hexagonal AgCuIn [P-6m2] / LDA (remark: doubtful: it includes the strain energy of another functional's geometry) / formation energy: 0.08 eV/atom
cubic PaRu2In [Fm-3m] / rVV10 (remark: doubtful: it includes the strain energy of another functional's geometry) / formation energy: -0.32 eV/atom
monoclinic TiAsS4 [P2/m] / BEEF-vdW / formation energy: -0.65 eV/atom
Al3PO7 [R3m] / RPA@r2SCAN / formation energy: -3.11 eV/atom
monoclinic ZnInGaSe2Te2 [C2] / HSE06 (remark: doubtful: it includes the strain energy of another functional's geometry) / formation energy: -0.61 eV/atom
rhombohedral ZrTaV2O6 [R3] / PBEsol / formation energy: -2.56 eV/atom
tetragonal AuGaS2 [I-42d] / PBEsol / formation energy: -0.37 eV/atom
SnGa4S7 [Pc] / PBEsol / formation energy: -0.67 eV/atom
monoclinic Pb3SSe2 [C2/m], C2/m order / PBEsol / formation energy: -0.54 eV/atom
trigonal Al3NiPt [P3m1] / MS0 / formation energy: -0.88 eV/atom
orthorhombic Li2CdGeSe2Te2 [Fmm2] / SevenNet-0 (machine-learned potential) / formation energy: -0.65 eV/atom
In5Ga2P5As2 [Imm2] / SevenNet-0+D3(BJ) (machine-learned potential) / formation energy: -0.21 eV/atom